Simulation summary

Q: What does r2SCAN+rVV10 give for the reaction SiHCl3(g) → SiHCl2* + Cl* (dissociative adsorption) at the two atoms of one dimer (bare Si and bare Si) on otherwise H-covered Si(001)-2×1 (2.36 nm² cell)?
A: The d(Si–Si) at the TS (bond formed) is 3.09 Å, the TS distance between the Cl and Si atoms that become bonded is 2.42 Å, the d(Si–Cl) at the TS (bond cleaved) is 2.16 Å and the lower bound on ν_imag at the transition state is 98 cm^-1.